| crystal | space group | system | functional | remark | solution energy (Zr-rich, Cd from bulk Cd) [eV] | solution energy (N-rich, Cd from bulk Cd) [eV] |
|---|---|---|---|---|---|---|
| N1 Zr1 | Fm-3m | cadmium replacing zirconium, element-rich limits at μi = μi(pure element) or where a vacancy formation energy reaches zero, other compounds neglected | DFT-r2SCAN | not checked against measurements | 4.18 | 1.96 |